Task: estimate the r²SCAN+rVV10 shifted to the HSE06 gap result for RbLaSiSe4 (space group P2_1).
Answer: refractive index at long wavelengths 2.30, electronic permittivity 5.30, refractive index at 589 nm 2.43, birefringence at long wavelengths 0.090, birefringence at 589 nm 0.121 and Abbe number 13

Task: estimate the r²SCAN shifted to the HSE06 gap result for SrAu2F8 (space group I-4).
Answer: refractive index at long wavelengths 1.65, electronic permittivity 2.74, refractive index at 589 nm 1.68, birefringence at long wavelengths 0.137, birefringence at 589 nm 0.148 and Abbe number 42

Task: estimate the r²SCAN+rVV10 shifted to the HSE06 gap result for K3NdSm2S6 (space group C2/m).
Answer: refractive index at long wavelengths 2.17, electronic permittivity 4.71, refractive index at 589 nm 2.28, birefringence at long wavelengths 0.116, birefringence at 589 nm 0.147 and Abbe number 14

Task: estimate the r²SCAN+rVV10 shifted to the HSE06 gap result for BaHoAuTe3 (space group Cmcm).
Answer: refractive index at long wavelengths 2.98, electronic permittivity 8.90, refractive index at 589 nm 3.46, birefringence at long wavelengths 0.099, birefringence at 589 nm 0.125 and onset of direct absorption at 1 per μm 1.85 eV

Task: estimate the r²SCAN+U shifted to the HSE06 gap result for CsRb2CrO4 (space group I-42m).
Answer: refractive index at long wavelengths 1.73, electronic permittivity 2.98, refractive index at 589 nm 1.76, birefringence at long wavelengths 0.011, birefringence at 589 nm 0.014 and onset of direct absorption at 1 per μm 2.57 eV

Task: estimate the r²SCAN+rVV10 shifted to the HSE06 gap result for C12H16S2 (space group Pc).
Answer: refractive index at long wavelengths 1.77, electronic permittivity 3.14, refractive index at 589 nm 1.81, birefringence at long wavelengths 0.262, birefringence at 589 nm 0.291 and Abbe number 33

Q: What does r²SCAN+rVV10 shifted to the HSE06 gap give for Ba2ZnBiSb (space group Cmc2_1)?
A: The refractive index at long wavelengths is 3.49, the electronic permittivity is 12.2, the refractive index at 589 nm is 4.28, the birefringence at long wavelengths is 0.041, the birefringence at 589 nm is 0.267 and the onset of direct absorption at 1 per μm is 0.76 eV.

Task: estimate the r²SCAN+U shifted to the HSE06 gap result for Fe4OF7 (space group P21).
Answer: refractive index at long wavelengths 1.70, electronic permittivity 2.89, refractive index at 589 nm 1.77, birefringence at long wavelengths 0.131, birefringence at 589 nm 0.206 and onset of direct absorption at 1 per μm 2.41 eV

Q: What does r²SCAN shifted to the HSE06 gap+SOC give for PaRhSbH (space group P3m1)?
A: The refractive index at long wavelengths is 5.53, the electronic permittivity is 30.6, the refractive index at 589 nm is 4.18, the birefringence at long wavelengths is 0.441, the birefringence at 589 nm is 0.263 and the onset of direct absorption at 1 per μm is 0.63 eV.

Q: What does r²SCAN+rVV10 shifted to the HSE06 gap give for Cs6BaBr8 (space group R-3)?
A: The refractive index at long wavelengths is 1.66, the electronic permittivity is 2.76, the refractive index at 589 nm is 1.69, the birefringence at long wavelengths is 0.001, the birefringence at 589 nm is 0.001 and the Abbe number is 37.

Task: estimate the r²SCAN+rVV10 shifted to the HSE06 gap result for RbUOSe2 (space group P2_1/m).
Answer: refractive index at long wavelengths 2.14, electronic permittivity 4.60, refractive index at 589 nm 2.25, birefringence at long wavelengths 0.293, birefringence at 589 nm 0.378 and onset of direct absorption at 1 per μm 2.75 eV

Task: estimate the r²SCAN shifted to the HSE06 gap result for Sr2CaNpO6 (space group P21/c).
Answer: refractive index at long wavelengths 1.91, electronic permittivity 3.66, refractive index at 589 nm 1.95, birefringence at long wavelengths 0.016, birefringence at 589 nm 0.016 and Abbe number 38

Q: What does r²SCAN+rVV10 shifted to the HSE06 gap give for Tl3LaY2Se6 (space group C2/m)?
A: The refractive index at long wavelengths is 2.70, the electronic permittivity is 7.31, the refractive index at 589 nm is 2.96, the birefringence at long wavelengths is 0.073, the birefringence at 589 nm is 0.100 and the onset of direct absorption at 1 per μm is 2.83 eV.

Q: What does r²SCAN+U+rVV10 shifted to the HSE06 gap give for Li2HgMnBr6 (space group R3)?
A: The refractive index at long wavelengths is 2.07, the electronic permittivity is 4.26, the refractive index at 589 nm is 2.17, the birefringence at long wavelengths is 0.018, the birefringence at 589 nm is 0.013 and the onset of direct absorption at 1 per μm is 3.10 eV.

Task: estimate the r²SCAN+rVV10 shifted to the HSE06 gap result for CsReH2Cl8 (space group P-1).
Answer: refractive index at long wavelengths 2.14, electronic permittivity 4.57, refractive index at 589 nm 1.98, birefringence at long wavelengths 0.574, birefringence at 589 nm 0.536 and onset of direct absorption at 1 per μm 1.28 eV

Q: What does r²SCAN shifted to the HSE06 gap give for BaSrLaBiO6 (space group P222)?
A: The refractive index at long wavelengths is 2.01, the electronic permittivity is 4.03, the refractive index at 589 nm is 2.06, the birefringence at long wavelengths is 0.012, the birefringence at 589 nm is 0.013 and the Abbe number is 24.

Q: What does r²SCAN+rVV10 shifted to the HSE06 gap give for BaCaZnP2 (space group Cmc21)?
A: The refractive index at long wavelengths is 2.96, the electronic permittivity is 8.73, the refractive index at 589 nm is 3.58, the birefringence at long wavelengths is 0.069, the birefringence at 589 nm is 0.474 and the onset of direct absorption at 1 per μm is 1.69 eV.

Task: estimate the r²SCAN+rVV10 shifted to the HSE06 gap result for Cs2PoI6 (space group Fm-3m).
Answer: refractive index at long wavelengths 2.38, electronic permittivity 5.66, refractive index at 589 nm 2.74, onset of direct absorption at 1 per μm 2.48 eV, computed onset above band gap 0.30 eV and onset of direct absorption at 10 per μm 2.63 eV

Q: What does r²SCAN shifted to the HSE06 gap give for Ac2(CN2)S2 (space group C2/m)?
A: The refractive index at long wavelengths is 2.17, the electronic permittivity is 4.69, the refractive index at 589 nm is 2.24, the birefringence at long wavelengths is 0.277, the birefringence at 589 nm is 0.305 and the Abbe number is 23.

Task: estimate the r²SCAN shifted to the HSE06 gap+SOC result for bismuth orthoborate (BiBO3) (space group R3m).
Answer: refractive index at long wavelengths 2.12, electronic permittivity 4.48, refractive index at 589 nm 2.18, birefringence at long wavelengths 0.158, birefringence at 589 nm 0.186 and Abbe number 23

Q: What does r²SCAN shifted to the HSE06 gap+SOC give for Ta3PoI7 (space group P3m1)?
A: The refractive index at long wavelengths is 2.93, the electronic permittivity is 8.59, the refractive index at 589 nm is 3.07, the birefringence at long wavelengths is 0.204, the birefringence at 589 nm is 0.413 and the onset of direct absorption at 1 per μm is 1.12 eV.

Task: estimate the r²SCAN+rVV10 shifted to the HSE06 gap result for SrSn3Br8 (space group R-3m).
Answer: refractive index at long wavelengths 2.16, electronic permittivity 4.68, refractive index at 589 nm 2.28, birefringence at long wavelengths 0.090, birefringence at 589 nm 0.096 and Abbe number 13

Q: What does r²SCAN shifted to the HSE06 gap give for Ca2BiTaO6 (space group R-3)?
A: The refractive index at long wavelengths is 2.17, the electronic permittivity is 4.73, the refractive index at 589 nm is 2.26, the birefringence at long wavelengths is 0.036, the birefringence at 589 nm is 0.028 and the Abbe number is 19.

Task: estimate the r²SCAN shifted to the HSE06 gap result for BaZrGe3O9 (space group P-6c2).
Answer: refractive index at long wavelengths 1.72, electronic permittivity 2.97, refractive index at 589 nm 1.75, birefringence at long wavelengths 0.012, birefringence at 589 nm 0.014 and Abbe number 48